Calculations on a V_Cd (q = 0) center (site 3 of 3) in CsLiCd3O4 [Cm] (27-atom cell, from the pure elements) with r²SCAN yield a formation enthalpy of 4.49 eV. With r2SCAN+rVV10, we obtain for a V_S (q = 0) center (site 2 of 3) in Pb2Cd2S3Te [P1] (32-atom cell, from the pure elements) a formation enthalpy of 2.52 eV. With MS1, we obtain for a H_i (q = 0) center in La2HfO5 [Cmcm] (48-atom cell, from the pure elements) (remark: doubtful: it includes the strain energy of another functional's geometry) a formation enthalpy of 1.79 eV. With GGA-PBEsol, we obtain for a neutral Cs vacancy in CsAgZrF6 [P312] (54-atom cell, from the pure elements) a formation enthalpy of 5.29 eV. With r2SCAN+SOC, we obtain for a neutral S vacancy (site 2 of 3) in Ba2Bi2S5 [C2/m] (36-atom cell, from the pure elements) (remark: doubtful: it includes the strain energy of another functional's geometry) a formation enthalpy of 2.22 eV. With r2SCAN+SOC, we obtain for a Nb_Ta (q = 0) center in Ta2Nb5 [C2/m] (28-atom cell, Nb-rich) (remark: doubtful: it includes the strain energy of another functional's geometry) a formation enthalpy of -0.01 eV. With SevenNet-0 (machine-learned potential), we obtain for a V_Cs (q = 0) center in Cs2TaOCl5 [I4mm] (36-atom cell, from the pure elements) a formation enthalpy of 3.43 eV. With r2SCAN+SOC, we obtain for a Ga_Sb (q = 0) center in In2GaAsSb2 [I-4m2] (30-atom cell, from the pure elements) (remark: doubtful: it includes the strain energy of another functional's geometry) a formation enthalpy of 1.39 eV. With rev-vdW-DF2, we obtain for a V_Ga (q = 0) center (5-fold site) in La2Rh4ZnGa3 [P-4m2] (30-atom cell, from the pure elements) (remark: doubtful: it includes the strain energy of another functional's geometry) a formation enthalpy of 2.01 eV. With DFT-LDA, we obtain for an O_i (q = 0) center in K2Ag2TiS4 [C222] (36-atom cell, from the pure elements) (remark: doubtful: it includes the strain energy of another functional's geometry) a formation enthalpy of -1.29 eV. Calculations on a neutral Ga vacancy (site 2 of 6) in Ga6Al2As3Sb5 [Pm] (32-atom cell, from the pure elements) with SevenNet-0 (machine-learned potential) yield a formation enthalpy of 1.29 eV. With MACE-MPA-0 (machine-learned potential), we obtain for an As_Ta (q = 0) center in TaNb5AsP5 [P1] (48-atom cell, from the pure elements) a formation enthalpy of 3.34 eV. With DFT-LDA, we obtain for a neutral Sb vacancy (site 5 of 8) in In5Al3Sb8 [Pm] (32-atom cell, from the pure elements) (remark: doubtful: it includes the strain energy of another functional's geometry) a formation enthalpy of 2.53 eV. With r²SCAN, we obtain for a V_Ni (q = 0) center (site 3 of 3) in Ni3Zn [I4/mmm] (32-atom cell, Ni-rich) a formation enthalpy of 1.40 eV. With GGA-PBEsol, we obtain for a neutral Ga-on-Ge antisite in Y8GaGe3Te4 [R-3m] (32-atom cell, from the pure elements) a formation enthalpy of 1.15 eV. Calculations on a Sc_Hf (q = 0) center in ScHfN2 [P6_3/mmc] (32-atom cell, from the pure elements) with r²SCAN (remark: doubtful) yield a formation enthalpy of -0.44 eV. With r²SCAN, we obtain for a V_Se (q = 0) center in Cd4S3Se [Pm] (32-atom cell, from the pure elements) a formation enthalpy of 2.87 eV. With BEEF-vdW, we obtain for a V_Sn (q = 0) center in Ag7Sn [Fm-3m] (32-atom cell, Sn-rich) (remark: doubtful: it includes the strain energy of another functional's geometry) a formation enthalpy of 0.52 eV. Calculations on a V_Y (q = 0) center (6-fold site) in Y8GeAs3Te3 [R-3m] (30-atom cell, from the pure elements) with HSE (remark: doubtful: it includes the strain energy of another functional's geometry) yield a formation enthalpy of 2.70 eV. With GGA-PBEsol, we obtain for a neutral H interstitial in BaAu4In6 [P-6m2] (33-atom cell, from the pure elements) a formation enthalpy of 0.46 eV. With HSE, we obtain for a neutral Fe-on-La antisite in LiLa2FeO6 [R-3] (40-atom cell, from the pure elements) (remark: not the ground state; doubtful: it includes the strain energy of another functional's geometry) a formation enthalpy of 6.94 eV. Calculations on a neutral Te interstitial in WMo3S7Te [Pm] (24-atom cell, from the pure elements) with SCAN+rVV10 (remark: doubtful: it includes the strain energy of another functional's geometry) yield a formation enthalpy of 3.00 eV. With SOGGA11, we obtain for a neutral As vacancy in Hf2AsP [P63/mmc] (32-atom cell, from the pure elements) a formation enthalpy of 3.88 eV. Calculations on a C_Ge (q = 0) center in Cr3GeC [Cmcm] (30-atom cell, from the pure elements) with GGA-PBEsol yield a formation enthalpy of 2.11 eV. With r2SCAN+rVV10, we obtain for a N_i (q = 0) center in Hf2Pd [Fd-3m] (24-atom cell, Hf-rich) a formation enthalpy of -4.76 eV. Calculations on a V_Hf (q = 0) center (15-fold site) in Hf2RuSi2 [C2/m] (30-atom cell, from the pure elements) with SOGGA (remark: doubtful: it includes the strain energy of another functional's geometry) yield a formation enthalpy of 4.53 eV. Calculations on a neutral Ba interstitial in Ba2IrO6 [Fm-3m] (72-atom cell, from the pure elements) with PET-OMAD-S (machine-learned potential) yield a formation enthalpy of -3.95 eV. With DFT-LDA, we obtain for a V_P (q = 0) center (4-fold site) in K2P3 [Fmmm] (30-atom cell, P-rich) (remark: doubtful: it includes the strain energy of another functional's geometry) a formation enthalpy of 1.21 eV. Calculations on a V_Pd (q = 0) center (site 1 of 5) in MgTiPd14 [P4/mmm] (32-atom cell, from the pure elements) with GGA-PBEsol yield a formation enthalpy of 1.52 eV. With SevenNet-l3i5 (machine-learned potential), we obtain for a V_Ni (q = 0) center in Y2NiGe3 [P6/mmm] (24-atom cell, from the pure elements) a formation enthalpy of 0.55 eV. With MS-PBEl, we obtain for a neutral Si-on-Ag antisite in YAg2Si2 [I4/mmm] (25-atom cell, from the pure elements) (remark: doubtful: it includes the strain energy of another functional's geometry) a formation enthalpy of 1.56 eV. Calculations on a V_Ir (q = 0) center in SrLaIr [P3m1] (27-atom cell, from the pure elements) with HSE (remark: doubtful: it includes the strain energy of another functional's geometry) yield a formation enthalpy of 0.67 eV.